Simulation summary

Ir3PtPd3Al (C2/c) by PET-OMat-S (machine-learned potential) -> shear modulus (Hill average) 94.00 GPa, Young's modulus (Hill average) 248.4 GPa, Poisson's ratio (Hill average) 0.322, longitudinal speed of sound in a polycrystal 4.766 km/s, transverse speed of sound in a polycrystal 2.445 km/s, elastic Debye temperature 332.4 K
Ge2SeTe (Pmn21), +2.4% biaxial strain in the (010) plane by GLLB-SC -> hole mass (harmonic mean over directions) 0.383 m_e